Calculated properties

MgZnO2 (#160), ε_biax = +2% in the (10-10) plane, all other strains zero by DFT-PBE → softest optical mode frequency at q = 0 (negative if unstable) 123.0 1/cm, one-third of the trace of the high-frequency dielectric tensor 3.908, directionally averaged long-wavelength refractive index 1.977
TaWS2Se2, sheet by DFT-PBEsol → DOS near EF (about ±0.2 eV) 0.487 states/eV per atom